Simulation summary

| Crystal | Space group | Case | Theory | Mean lateral strain ε_lat [%] |
|---|---|---|---|---|
| NaHCl2 | Pnnm | +3% uniaxial strain along [010] | HSE06 hybrid DFT | -0.911 |
| Co4Ru5 | I4/mmm | -1% uniaxial strain along [110] | r2SCAN meta-GGA | 0.309 |
| MoWNbS6 | P3m1, #156 | under uniaxial strain of +3% in the [11-20] direction | r2SCAN+D3(BJ) | -0.691 |
| Nb6Co | I4/mmm, #139 | under uniaxial strain of +0.75% in the [001] direction | r2SCAN meta-GGA | -0.229 |